First-principles data

According to PBEsol, tetragonal Ti5Ni3 (space group P4/mmm, no. 123) (remark: without LO-TO splitting) has a highest optical phonon frequency at Γ of 303 cm^-1. According to PBEsol, RbAgHgSe2 (space group C2/m) (remark: without LO-TO splitting) has a highest optical phonon frequency at Γ of 187 cm^-1. According to SevenNet-l3i5 (machine-learned potential), orthorhombic MgIn3Sn2 (space group Cmmm, no. 65) (remark: doubtful: it relaxed to a cell whose proportions differ from the given one's by over 8%; without LO-TO splitting) has a highest optical phonon frequency at Γ of 119 cm^-1. At the PET-OMat-S+D3(BJ) (machine-learned potential) level, Rb2KCoH6 (space group Fm-3m) (remark: without LO-TO splitting) shows a highest optical phonon frequency at Γ of 1805 cm^-1. At the r2SCAN level, trigonal Ca2NiC2 (space group P-3m1, no. 164) (remark: without LO-TO splitting) shows a highest optical phonon frequency at Γ of 1441 cm^-1. At the PBEsol level, orthorhombic Nb2Pt3 (space group Immm, no. 71) (remark: without LO-TO splitting) shows a highest optical phonon frequency at Γ of 218 cm^-1. At the PBEsol level, monoclinic Hg2ZnSeTe2 (space group Cm, no. 8) (remark: without LO-TO splitting) shows a highest optical phonon frequency at Γ of 207 cm^-1. According to PBEsol, rhombohedral VZrCN (space group R-3m, no. 166) (remark: without LO-TO splitting) has a highest optical phonon frequency at Γ of 647 cm^-1.